{"formula": "MoO₂I₂ on CO-precovered Mo(110) (10.7 CO/nm²)", "case": "lateral cell area: 1.12 nm²", "xc": "r2SCAN+rVV10//rev-vdW-DF2", "remark": "the same calculation in rev-vdW-DF2 missed its lab check on clean surfaces; the layer rearranges into a higher form than its reference, and a lower one may exist", "binding energy to the surface (negative if bound) [eV]": -2.41}
{"formula": "Si₂Cl₆ adsorbed on a silicon-terminated Mo₃Si(110) slab precovered with 5.9 bromine atoms per nm²", "case": "lateral cell area: 1.35 nm²", "xc": "rev-vdW-DF2", "remark": "this method missed its lab check on clean surfaces", "binding energy to the surface (negative if bound) [eV]": -0.40}
{"formula": "SiMe3(NMe2) adsorbed on bare Ge(111), with adatoms and rest atoms (2×2)", "case": "adsorbed without dissociation, 0.60/nm²", "xc": "RPBE-D3//r2SCAN+rVV10", "remark": "the same calculation in r2SCAN+rVV10 missed its lab check", "ΔE_ads (negative means binding) [eV]": -0.67}
{"formula": "TaBr₅ adsorbed on a silicon-terminated TaSi₂(101̄2) slab precovered with 6.5 iodine atoms per nm²", "case": "lateral cell area: 1.53 nm²", "xc": "RPBE//rev-vdW-DF2", "remark": "the same calculation in rev-vdW-DF2 missed its lab check on clean surfaces; the surface itself rearranges; an adsorbed state may be short-lived; the search may have missed a lower arrangement of the layer", "binding energy to the surface (negative if bound) [eV]": 0.34}